fluorinated wurtzite ZnO(10-10), with 11.9 F per nm², surface Zn atom (bonded to 2 O and F, and to Cl of the adsorbate; 1.2 Å below the adsorbate-free surface's top heavy atom) beside reacted SiH2Cl2 (split into ClFH2Si (with F from the slab, with no bond to the surface) and Cl (on Zn)), coverage 0.75 per nm² | HSE06 ΔSCF on r2SCAN+rVV10 geometries (remark: its lab check passed, but had no case like this; the surface is metastable, as it has a lower form; its calibration, in a metal, may not carry over; other products may be lower) | binding energy E$_{b}$ of the zinc 2p3/2 level with respect to the vacuum level of the surface without adsorbates (calibrated to one measured line) 1028.46 eV